When a surface Cu atom (bonded to 9 Cu, and to Sb of the adsorbate; level with the adsorbate-free surface's top heavy atom; one of 3 alike) beside reacted SbCl3 (split into Sb (on Cu) and 3 × Cl (on Cu)) on adsorbate-free Cu(111) (θ = 1.14 nm⁻²) is calculated with RPBE ΔSCF on r2SCAN+rVV10 geometries (remark: its lab check passed, but had no case like this; other products may be lower), the Fermi-referenced Cu 2p3/2 XPS binding energy calibrated to a single measured peak is 932.90 eV and the binding energy offset of the copper 2p3/2 photoemission peak from the substrate's own peak is 0.09 eV.